DFT results

| Formula | System | Functional | Remark | Energy barrier for domain-wall motion by one step, per unit area [mJ/m²] |
|---|---|---|---|---|
| the 180° domain wall on (110) in tetragonal PbTiO3 | at +1% biaxial strain across the polar axis | HSE06 on r²SCAN+rVV10 geometries | not checked against measurements; may not be converged with the cell's length | 64.6 |
| 180° polarization domain wall with (110) as its wall plane in ferroelectric tetragonal KNbO3 | under -1% biaxial strain in the plane normal to the polar axis | DFT-PBEsol | not checked against measurements; the path didn't fully converge | 58.2 |
| 180° domain wall parallel to (11-20) in BN (wurtzite, P6_3mc) | armchair inversion domain boundary, +2% biaxial strain perpendicular to the c axis | DFT-PBEsol | not checked against measurements; the path didn't fully converge | 913.3 |